Calculated properties

delta-TiN(001) slab, 10.6 Å film
functional: PW91
remark: doubtful: it includes the strain energy of another functional's geometry
γ_surf: 1.28 J m⁻²

MgZn3O4(11-20) slab [R-3m, no. 166], 7.6 Å film
functional: r2SCAN
remark: doubtful: it includes the strain energy of another functional's geometry
γ_surf: 1.93 J m⁻²

ZrTiSi2(100) slab [Pmn21, no. 31], 5.6 Å film
functional: PBEsol
γ_surf: 2.07 J m⁻²

IrCoSi2 [P21], (001) surface, 4.6 Å film
functional: PBEsol
γ_surf: 1.79 J m⁻²

monoclinic AlNbO4(100) slab [C2/m, no. 12], 11.6 Å film
functional: PET-OMAD-S (machine-learned potential)
γ_surf: 1.45 J m⁻²

In3Ga3Sb2As4(010) slab [Cm, no. 8], 6.4 Å film
functional: r2SCAN
γ_surf: 0.61 J m⁻²

Cu3Sn(0001) slab [P63/mmc, no. 194], 6.4 Å film
functional: LDA
remark: doubtful: it includes the strain energy of another functional's geometry
γ_surf: 1.33 J m⁻²

chalcopyrite AgAlSe2 [I-42d], (110) surface, 10.7 Å film
functional: PET-MAD-S 1.6 (machine-learned potential)
γ_surf: 0.43 J m⁻²